r2SCAN meta-GGA run on La4PSbAs2 in Cmmm finished: calculated density = 5.827 g/cc, mean NN distance = 3.086 Å, a = 8.858 Å, b-axis lattice constant = 12.51 Å, lattice parameter c = 4.415 Å, mean separation ⟨d⟩ between arsenic and its 6 closest neighbors = 3.128 Å
r2SCAN+rVV10 run on TaNi6Cu5 in P2/m, (001) surface, 12.2 Å film finished: work function Φ = 4.94 eV
DFT (PBEsol) run on MoSn3S4Te4 in Cm, neutral Mo(i), 24-atom supercell finished: mean density of states in a window of roughly ±0.4 eV centred on EF = 0.468 states/eV per atom
HSE06 hybrid DFT run on tetragonal SrNbO3, neutral V(Nb), 30-atom host supercell, chemical potentials taken from the elemental phases (remark: doubtful: it includes the strain energy of another functional's geometry) finished: formation energy E_f = 1.44 eV